Calculated properties

We ran HSEsol on Ti3N (Cmmm) and found that its cell volume per atom is 13.2 Å3/atom.

When CrBiO₄ (C2/c) is calculated with r2SCAN, the DOS near EF (about ±0.4 eV) is 0.247 states/eV per atom, the degree of spin polarisation around EF is 99.83 % and the highest spin magnetic moment among all atomic sites is 0.867 μ_B.

We ran r2SCAN on Pd2InF8 (C2/m) (-1% uniaxial strain along [010]) and found that its cell volume per atom is 13.6 Å3/atom.

When Zr₂CoSi₂ (C2/m) (-3% strain along [100], no Poisson relaxation) is calculated with PET-OMat-S (machine-learned potential), the lowest q = 0 optical phonon frequency ν_opt (minus sign if imaginary) is 129.3 1/cm.

When CaWS₄ (I4₁/a) is calculated with r2SCAN, the lowest q = 0 optical phonon frequency ν_opt (minus sign if imaginary) is 49.23 1/cm.

When LiSbS (P21/m) is calculated with LDA, the cell volume per atom is 21.9 Å3/atom.

We ran r2SCAN-L on BaPdP (P6̄m2) and found that its heat of formation is -1.02 eV/atom.

When Al₂TeS (C2/m) is calculated with rVV10, the orientationally averaged effective hole mass (harmonic average) is 0.403 m₀, the isotropic shear modulus μ (Hill approximation) is 10.31 GPa, the aggregate Young's modulus Y (VRH) is 27.56 GPa, the highest Γ-point phonon frequency of the simulation cell is 439.7 1/cm, the alloy formation enthalpy from the P3̄m1 parent compounds AlTe and AlS is 37.05 meV/atom and the isotropic Poisson ratio (VRH) is 0.337.

When SrPbP (P4/nmm) is calculated with r2SCAN, the lowest q = 0 optical phonon frequency ν_opt (minus sign if imaginary) is 40.58 1/cm.

We ran PBEsol on ZnVF6 (P312) and found that its C13 is 42.48 GPa, its C33 is 122.8 GPa, its C44 is 22.72 GPa, its highest spin magnetic moment among all atomic sites is 0.832 μ_B, its isotropic Poisson ratio (VRH) is 0.336 and its speed of sound (longitudinal, polycrystalline) is 4.586 km s⁻¹.

When Pb₂TiS₃Se₃ (P3m1) (at the lattice parameters of Sn₂TiS₃Se₃) is calculated with LDA, the DOS near EF (about ±0.2 eV) is 0.291 states/eV per atom.

We ran HSE06 on L12 HfPt3 (Pm-3m) (-1.5% biaxial strain in the (001) plane) (remark: without LO-TO splitting) and found that its highest phonon wavenumber at q = 0 (without LO–TO splitting) is 177 1/cm.